According to G0W0@ωB97X-D3(BJ)//ωB97X-D3(BJ), gaseous InEt2Cl (name: chlorodiethylindium) (remark: not checked against measurements) has a binding energy of the occupied level numbered 2 from the HOMO, degenerate sets counted once of 10.4 eV, a binding energy of the occupied level numbered 3 from the HOMO, degenerate sets counted once of 10.8 eV, a binding energy of the occupied level numbered 4 from the HOMO, degenerate sets counted once of 12.6 eV, a binding energy of the occupied level numbered 5 from the HOMO, degenerate sets counted once of 12.9 eV, a binding energy of the occupied level numbered 6 from the HOMO, degenerate sets counted once of 13.2 eV and a binding energy of the occupied level numbered 7 from the HOMO, degenerate sets counted once of 14.8 eV.
At the G0W0@ωB97X-D3(BJ)//ωB97X-D3(BJ) level, gaseous ZnMe(NSi2H6) (name: (disilylamido)(methyl)zinc) (remark: not checked against measurements) shows a binding energy of the occupied level numbered 2 from the HOMO, degenerate sets counted once of 10.6 eV, a binding energy of the occupied level numbered 3 from the HOMO, degenerate sets counted once of 11.5 eV, a binding energy of the occupied level numbered 4 from the HOMO, degenerate sets counted once of 12.1 eV, a binding energy of the occupied level numbered 5 from the HOMO, degenerate sets counted once of 12.2 eV, a binding energy of the occupied level numbered 6 from the HOMO, degenerate sets counted once of 13.1 eV and a binding energy of the occupied level numbered 7 from the HOMO, degenerate sets counted once of 13.2 eV.
At the G0W0@ωB97X-D3(BJ)//ωB97X-D3(BJ) level, gaseous BiBr3 (name: bismuth tribromide) (remark: not checked against measurements) shows a binding energy of the occupied level numbered 2 from the HOMO, degenerate sets counted once of 10.6 eV, a binding energy of the occupied level numbered 3 from the HOMO, degenerate sets counted once of 11.1 eV, a binding energy of the occupied level numbered 4 from the HOMO, degenerate sets counted once of 12.1 eV, a binding energy of the occupied level numbered 5 from the HOMO, degenerate sets counted once of 12.8 eV, a binding energy of the occupied level numbered 6 from the HOMO, degenerate sets counted once of 19.2 eV and a binding energy of the occupied level numbered 7 from the HOMO, degenerate sets counted once of 23.9 eV.
According to G0W0@ωB97X-D3(BJ)//ωB97X-D3(BJ), gaseous TeHI (name: hydridoiodotellurium) (remark: not checked against measurements) has a binding energy of the occupied level numbered 2 from the HOMO, degenerate sets counted once of 10.0 eV, a binding energy of the occupied level numbered 3 from the HOMO, degenerate sets counted once of 10.7 eV, a binding energy of the occupied level numbered 4 from the HOMO, degenerate sets counted once of 11.6 eV, a binding energy of the occupied level numbered 5 from the HOMO, degenerate sets counted once of 13.2 eV, a binding energy of the occupied level numbered 6 from the HOMO, degenerate sets counted once of 19.4 eV and a binding energy of the occupied level numbered 7 from the HOMO, degenerate sets counted once of 22.1 eV.
At the G0W0@ωB97X-D3(BJ)//ωB97X-D3(BJ) level, gaseous Zn(tBu)2 (name: bis(tert-butyl)zinc) (remark: not checked against measurements) shows a binding energy of the occupied level numbered 2 from the HOMO, degenerate sets counted once of 9.9 eV, a binding energy of the occupied level numbered 3 from the HOMO, degenerate sets counted once of 11.5 eV, a binding energy of the occupied level numbered 4 from the HOMO, degenerate sets counted once of 11.6 eV, a binding energy of the occupied level numbered 5 from the HOMO, degenerate sets counted once of 13.0 eV, a binding energy of the occupied level numbered 6 from the HOMO, degenerate sets counted once of 13.4 eV and a binding energy of the occupied level numbered 7 from the HOMO, degenerate sets counted once of 13.5 eV.
According to G0W0@ωB97X-D3(BJ)//ωB97X-D3(BJ), gaseous GaMe2(NC4H8) (name: dimethyl(pyrrolidino)gallium) (remark: not checked against measurements) has a binding energy of the occupied level numbered 2 from the HOMO, degenerate sets counted once of 9.9 eV, a binding energy of the occupied level numbered 3 from the HOMO, degenerate sets counted once of 10.6 eV, a binding energy of the occupied level numbered 4 from the HOMO, degenerate sets counted once of 11.6 eV, a binding energy of the occupied level numbered 5 from the HOMO, degenerate sets counted once of 12.0 eV, a binding energy of the occupied level numbered 6 from the HOMO, degenerate sets counted once of 12.9 eV and a binding energy of the occupied level numbered 7 from the HOMO, degenerate sets counted once of 13.3 eV.
At the G0W0@ωB97X-D3(BJ)//ωB97X-D3(BJ) level, gaseous InEtCl2 (name: dichloro(ethyl)indium) (remark: not checked against measurements) shows a binding energy of the occupied level numbered 2 from the HOMO, degenerate sets counted once of 11.3 eV, a binding energy of the occupied level numbered 3 from the HOMO, degenerate sets counted once of 11.8 eV, a binding energy of the occupied level numbered 4 from the HOMO, degenerate sets counted once of 12.2 eV, a binding energy of the occupied level numbered 5 from the HOMO, degenerate sets counted once of 13.4 eV, a binding energy of the occupied level numbered 6 from the HOMO, degenerate sets counted once of 13.8 eV and a binding energy of the occupied level numbered 7 from the HOMO, degenerate sets counted once of 14.3 eV.
At the G0W0@ωB97X-D3(BJ)//ωB97X-D3(BJ) level, gaseous Al(O2CH) (name: (formato)aluminium) (remark: not checked against measurements) shows a binding energy of the occupied level numbered 2 from the HOMO, degenerate sets counted once of 12.3 eV, a binding energy of the occupied level numbered 3 from the HOMO, degenerate sets counted once of 14.0 eV, a binding energy of the occupied level numbered 4 from the HOMO, degenerate sets counted once of 16.1 eV, a binding energy of the occupied level numbered 5 from the HOMO, degenerate sets counted once of 16.9 eV, a binding energy of the occupied level numbered 6 from the HOMO, degenerate sets counted once of 17.7 eV and a binding energy of the occupied level numbered 7 from the HOMO, degenerate sets counted once of 21.2 eV.
According to G0W0@ωB97X-D3(BJ)//ωB97X-D3(BJ), gaseous AlCl(OH2) (name: aquachloroaluminium) (remark: not checked against measurements) has a binding energy of the occupied level numbered 2 from the HOMO, degenerate sets counted once of 11.4 eV, a binding energy of the occupied level numbered 3 from the HOMO, degenerate sets counted once of 11.4 eV, a binding energy of the occupied level numbered 4 from the HOMO, degenerate sets counted once of 13.1 eV, a binding energy of the occupied level numbered 5 from the HOMO, degenerate sets counted once of 14.3 eV, a binding energy of the occupied level numbered 6 from the HOMO, degenerate sets counted once of 16.4 eV and a binding energy of the occupied level numbered 7 from the HOMO, degenerate sets counted once of 20.2 eV.
At the G0W0@ωB97X-D3(BJ)//ωB97X-D3(BJ) level, gaseous In(C5Me5)Me2 (name: dimethyl(pentamethylcyclopentadienyl)indium) (remark: not checked against measurements) shows a binding energy of the occupied level numbered 2 from the HOMO, degenerate sets counted once of 9.3 eV, a binding energy of the occupied level numbered 3 from the HOMO, degenerate sets counted once of 10.5 eV, a binding energy of the occupied level numbered 4 from the HOMO, degenerate sets counted once of 11.3 eV, a binding energy of the occupied level numbered 5 from the HOMO, degenerate sets counted once of 12.0 eV, a binding energy of the occupied level numbered 6 from the HOMO, degenerate sets counted once of 12.8 eV and a binding energy of the occupied level numbered 7 from the HOMO, degenerate sets counted once of 13.3 eV.